Calculated properties

WMoN2 [Pmm2] (+1.5% uniaxial strain along [010]) was studied in LDA, where its density of states within about 0.2 eV of the Fermi level equals 0.521 states/eV per atom and its mean Fermi velocity equals 5.293 10⁵ m/s.